Compound	Symmetry	Functional	Remark	E_mix (ref. CaF2 and CaCl2, both Fm-3m) [meV atom⁻¹]
Ca4ClF7	No. 215	PBEsol	doubtful: the cell and its end members may not have kept one structure	98.47
Ca4Cl5F3	No. 215	AM05	doubtful: it includes the strain energy of another functional's geometry	173.0